Q: What does RPBE on r2SCAN geometries give for vacancy-mediated Ta diffusion in NiAl (space group Pm-3m) (substitutional on the Al site, paired with an Al vacancy, chemical potentials limited by the elemental phases or spontaneous vacancy formation, competing compounds neglected) (remark: the same calculation in r2SCAN missed its lab check; an upper bound; diffusion in real samples may be far faster)?
A: The Q with thermal equilibrium vacancies (Ni-rich limit) is 2.41 eV and the Q with thermal equilibrium vacancies (Al-rich limit) is 3.45 eV.